DFT results

Calculations on SrTa₄O₁₁ [P6₃22] with DFT-r2SCAN yield a conduction-band density-of-states effective mass of 9.4 mₑ, an electron effective density of states (Nc) at room temperature of 7.2e+20 cm^-3, an energy difference between the first and second conduction bands of 0.00 eV, an effective hole mass of 3.9 mₑ, a hole density-of-states effective mass of 4.4 mₑ and a valence band effective density of states N_v at room temperature of 2.3e+20 cm^-3.

Calculations on Ag₂GeF₇ [C2/c] with DFT-r2SCAN yield a conduction-band density-of-states effective mass of 19 mₑ, an electron effective density of states (Nc) at room temperature of 2.1e+21 cm^-3, a separation between the lowest conduction band and the next one of the same spin of 2.94 eV, an effective hole mass of 38 mₑ, a hole density-of-states effective mass of 14 mₑ and a valence band effective density of states N_v at room temperature of 1.3e+21 cm^-3.

With r2SCAN+rVV10, we obtain for Cs₃Pr₂HoSe₆ [C2/m] a conduction-band density-of-states effective mass of 1.2 mₑ, an electron effective density of states (Nc) at room temperature of 3.3e+19 cm^-3, an energy difference between the first and second conduction bands of 0.45 eV, an effective hole mass of 0.83 mₑ, a hole density-of-states effective mass of 1.5 mₑ and a valence band effective density of states N_v at room temperature of 4.7e+19 cm^-3.

With r2SCAN+U+rVV10, we obtain for Al₂TiI₆Br₂ [C2/m] a conduction-band density-of-states effective mass of 15 mₑ, an electron effective density of states (Nc) at room temperature of 1.5e+21 cm^-3, a separation between the lowest conduction band and the next one of the same spin of 0.36 eV, a hole density-of-states effective mass of 13 mₑ, a valence band effective density of states N_v at room temperature of 1.2e+21 cm^-3 and a separation of the two highest valence bands in the VBM spin channel of 0.09 eV.

Calculations on C₉H₁₁AlN₂ [C2/m] with r2SCAN+rVV10 yield a conduction-band density-of-states effective mass of 7.7 mₑ, an electron effective density of states (Nc) at room temperature of 5.3e+20 cm^-3, an energy difference between the first and second conduction bands of 0.10 eV, an effective hole mass of 2.0 mₑ, a hole density-of-states effective mass of 2.0 mₑ and a valence band effective density of states N_v at room temperature of 7e+19 cm^-3.

With DFT-r2SCAN, we obtain for Tl₂CdF₄ [I4/mmm] a conduction-band density-of-states effective mass of 1.5 mₑ, an electron effective density of states (Nc) at room temperature of 4.5e+19 cm^-3, an energy difference between the first and second conduction bands of 0.69 eV, an effective hole mass of 2.0 mₑ, a hole density-of-states effective mass of 5.6 mₑ and a valence band effective density of states N_v at room temperature of 3.3e+20 cm^-3.

With DFT-r2SCAN, we obtain for KNaCeF₆ [P3̄] a conduction-band density-of-states effective mass of 23 mₑ, an electron effective density of states (Nc) at room temperature of 2.8e+21 cm^-3, an energy difference between the first and second conduction bands of 0.00 eV, an effective hole mass of 14 mₑ, a hole density-of-states effective mass of 24 mₑ and a valence band effective density of states N_v at room temperature of 2.9e+21 cm^-3.

Calculations on NaUIBr₄ [C2/m] with r2SCAN+U yield a conduction-band density-of-states effective mass of 16 mₑ, an electron effective density of states (Nc) at room temperature of 1.7e+21 cm^-3, a separation between the lowest conduction band and the next one of the same spin of 0.00 eV, an effective hole mass of 37 mₑ, a hole density-of-states effective mass of 12 mₑ and a valence band effective density of states N_v at room temperature of 1e+21 cm^-3.

With r2SCAN+U, we obtain for Ca₂ScMoO₆ [P2₁/c] a conduction-band density-of-states effective mass of 0.96 mₑ, an electron effective density of states (Nc) at room temperature of 2.4e+19 cm^-3, a separation between the lowest conduction band and the next one of the same spin of 0.00 eV, a spin splitting between the conduction band edges of 0.53 eV, an effective hole mass of 2.7 mₑ and a hole density-of-states effective mass of 2.0 mₑ.

Calculations on Sr₂MnTe₂F₂ [P4̄m2] with DFT-r2SCAN yield a conduction-band density-of-states effective mass of 2.5 mₑ, an electron effective density of states (Nc) at room temperature of 1e+20 cm^-3, a separation between the lowest conduction band and the next one of the same spin of 0.00 eV, an effective hole mass of 0.95 mₑ, a hole density-of-states effective mass of 1.9 mₑ and a valence band effective density of states N_v at room temperature of 6.6e+19 cm^-3.

Calculations on BaMnS3 [C2/c] with DFT-r2SCAN yield a conduction-band density-of-states effective mass of 1.6 mₑ, an electron effective density of states (Nc) at room temperature of 4.8e+19 cm^-3, a separation between the lowest conduction band and the next one of the same spin of 0.06 eV, an effective hole mass of 1.2 mₑ, a hole density-of-states effective mass of 1.7 mₑ and a valence band effective density of states N_v at room temperature of 5.7e+19 cm^-3.

With DFT-r2SCAN, we obtain for YTiBO₅ [C2/c] a conduction-band density-of-states effective mass of 2.3 mₑ, an electron effective density of states (Nc) at room temperature of 8.7e+19 cm^-3, an energy difference between the first and second conduction bands of 0.30 eV, an effective hole mass of 2.6 mₑ, a hole density-of-states effective mass of 4.9 mₑ and a valence band effective density of states N_v at room temperature of 2.7e+20 cm^-3.

With r2SCAN+rVV10, we obtain for Na₂AgYCl₆ [R3] a conduction-band density-of-states effective mass of 2.4 mₑ, an electron effective density of states (Nc) at room temperature of 9.4e+19 cm^-3, an energy difference between the first and second conduction bands of 0.48 eV, an effective hole mass of 6.5 mₑ, a hole density-of-states effective mass of 14 mₑ and a valence band effective density of states N_v at room temperature of 1.4e+21 cm^-3.

Calculations on YCuS2 [P212121] with DFT-r2SCAN yield a conduction-band density-of-states effective mass of 0.64 mₑ, an electron effective density of states (Nc) at room temperature of 1.3e+19 cm^-3, an energy difference between the first and second conduction bands of 0.21 eV, an effective hole mass of 1.4 mₑ, a hole density-of-states effective mass of 1.6 mₑ and a valence band effective density of states N_v at room temperature of 5.1e+19 cm^-3.

Calculations on CrTa₂O₅N [Cmmm] with r2SCAN+U yield a conduction-band density-of-states effective mass of 0.98 mₑ, an electron effective density of states (Nc) at room temperature of 2.4e+19 cm^-3, a separation between the lowest conduction band and the next one of the same spin of 0.34 eV, an effective hole mass of 5.8 mₑ, a hole density-of-states effective mass of 6.3 mₑ and a valence band effective density of states N_v at room temperature of 4e+20 cm^-3.

With DFT-r2SCAN, we obtain for Cs3SbBr2F6 [C2/m] a conduction-band density-of-states effective mass of 1.1 mₑ, an electron effective density of states (Nc) at room temperature of 2.9e+19 cm^-3, an energy difference between the first and second conduction bands of 1.76 eV, an effective hole mass of 6.0 mₑ, a hole density-of-states effective mass of 5.2 mₑ and a valence band effective density of states N_v at room temperature of 3e+20 cm^-3.